## PrB6 in No. 221
r²SCAN results
main component Vzz of the EFG tensor at Pr: 0.00 ×10²¹ V/m²
main component Vzz of the EFG tensor at B: -1.07 ×10²¹ V/m²
B quadrupolar asymmetry parameter ηQ: 0.00
absolute value of the nuclear quadrupole coupling constant of boron: 1.05 MHz
highest ν_NQR(B): 0.525 MHz

## Pd6Cu5In in No. 65
r²SCAN results
average volume of palladium atoms by Bader partitioning: 16.1 Å^3
average volume of copper atoms by Bader partitioning: 11.2 Å^3
average volume of indium atoms by Bader partitioning: 13.8 Å^3

## Pd12AuB4 in No. 204
r²SCAN results
imaginary dielectric function ε2 (interband only) at 0.5 eV: 61
imaginary dielectric function ε2 (interband only) at 0.75 eV: 36
imaginary dielectric function ε2 (interband only) at 1 eV: 22
imaginary dielectric function ε2 (interband only) at 1.25 eV: 19
imaginary dielectric function ε2 (interband only) at 1.5 eV: 25
imaginary dielectric function ε2 (interband only) at 2 eV: 21

## ScRh2Ga in No. 225
r²SCAN results
imaginary dielectric function ε2 (interband only) at 3 eV: 15
imaginary dielectric function ε2 (interband only) at 5 eV: 16

## BaGa2Si2 in No. 63
r²SCAN results
main component Vzz of the EFG tensor at Ba: -2.52 ×10²¹ V/m²
Ba quadrupolar asymmetry parameter ηQ: 0.20
absolute value of the nuclear quadrupole coupling constant of barium: 14.4 MHz
highest ν_NQR(Ba): 7.24 MHz
main component Vzz of the EFG tensor at Ga: 2.77 ×10²¹ V/m²
Ga quadrupolar asymmetry parameter ηQ: 0.01

## SrCaCo(PO4)2 in No. 2
r²SCAN+U shifted to the HSE06 gap results
n(0): 1.68
optical dielectric constant: 2.82
optical constant n at 589 nm: 1.69
optical birefringence (λ → ∞): 0.028
birefringence at a wavelength of 589 nm: 0.030
Abbe number Vd: 64

## Sr2MgGa4Al3 in No. 115
r²SCAN results
Fermi-level DOS projected onto Sr 4d orbitals (per eV per Sr atom): 0.20
Fermi-level DOS projected onto Ga 4s orbitals (per eV per Ga atom): 0.048
Fermi-level DOS projected onto Ga 4p orbitals (per eV per Ga atom): 0.28
Fermi-level DOS projected onto Al 3p orbitals (per eV per Al atom): 0.12

## La2Rh3ZnSb4 in No. 115
r²SCAN results
average volume of lanthanum atoms by Bader partitioning: 23.0 Å^3
average volume of rhodium atoms by Bader partitioning: 21.5 Å^3
average volume of zinc atoms by Bader partitioning: 15.9 Å^3
average volume of antimony atoms by Bader partitioning: 23.8 Å^3